DFT results

| crystal | space group | functional | remark | energy of mixing ΔE$_{mix}$ (reference states: La$_2$CoPdC and La$_2$CoAuC, both in space group P4/mmm) [meV per atom] |
|---|---|---|---|---|
| La$_4$Co$_2$PdAuC$_2$ | No. 139 | mBEEF | doubtful: the cell and its end members may not have kept one structure | -0.202 |